Calculations on a neutral In vacancy (next to 4 As) in In3Al3N2As4 (space group P3m1) (36-atom cell) with r2SCAN+SOC yield a density of states within about 0.4 eV of the Fermi level of 0.210 states/eV per atom.

With BEEF-vdW, we obtain for vanadium at the Ti position in Ti₂C (space group I4₁/amd) (1 of 16 replaced) a substitution energy of 0.47 eV.

Calculations on the (100) surface of PtCuAl4 (space group C2/m) (13.4 Å film) with HSEsol (remark: doubtful: it includes the strain energy of another functional's geometry) yield a surface energy of 1.43 J/m².

With PBEsol, we obtain for Ni₃In₄ (space group C2/m) a lowest optical phonon at the zone centre (negative if imaginary) of 72.22 cm⁻¹.

Calculations on Y₂GaSn₂ (space group C2/m) with MACE-MPA-0 (machine-learned potential) yield a shear modulus (Hill average) of 31.91 GPa, a Young's modulus (Hill average) of 81.21 GPa, a Poisson's ratio (Hill average) of 0.272, a longitudinal speed of sound in a polycrystal of 4.051 km/s, a transverse speed of sound in a polycrystal of 2.266 km/s and an elastic Debye temperature of 253.8 K.

Calculations on the (0001) surface of MnFe3 (space group P63/mmc) (7.8 Å film) with PBEsol+DMFT yield a largest lasting moment of a d shell in the paramagnet of 3.832 μB and a largest instantaneous moment of a d shell of 3.925 μB.

Calculations on S at the Se position in MoCu₃Se₄ (space group P4̄3m) (1 of 16 replaced) with MACE-MPA-0 (machine-learned potential) yield a substitution energy of -0.17 eV.

With HSE06, we obtain for S at the N position (site 2 of 3) in wurtzite-derived Zn₃MoN₄ (1 of 16 replaced) a calculated widest gap near the Fermi level of 1.645 eV, a calculated gap between filled and empty levels of 1.308 eV, a net spin moment of the cell of 1 μB and a largest spin moment on one atom of 0.466 μB.

Calculations on Pd substituting for Ca in K2NiF4-type Ca2SiO4 (space group I4/mmm) (1 in 10) with PBEsol yield a substitution energy of 7.73 eV.

Calculations on RbSnCl₃ (100) (space group P2₁/m) (t_film = 10.9 Å) with LDA yield an electron affinity of 3.04 eV.

Calculations on Mo substituting for Nb (site 1 of 2) in Nb3Ni5Sb5 (space group C2) (1 in 6) with LDA (remark: doubtful: it includes the strain energy of another functional's geometry) yield a substitution energy of 1.43 eV.

With PET-MAD-S 1.6+D3(BJ) (machine-learned potential), we obtain for CaPS₃ (space group C2/m) a lowest optical phonon at the zone centre (negative if imaginary) of -35.95 cm⁻¹.

Calculations on Sr₂RuH₆ (space group Fm3̄m) with SevenNet-0 (machine-learned potential) yield a formation energy of -0.62 eV per atom.

With LDA, we obtain for NiAgAl3 (space group R3m) a density of states within about 0.2 eV of the Fermi level of 0.453 states/eV per atom.

With LDA, we obtain for ordered Ba₀.₇₅Ca₀.₂₅O (space group Pm3̄m) a volume of 18.9 Å³ per atom.

Calculations on Nb4Pt4S15Br (space group P3m1) with r2SCAN+D3(BJ) yield a density of states within about 0.4 eV of the Fermi level of 0.303 states/eV per atom.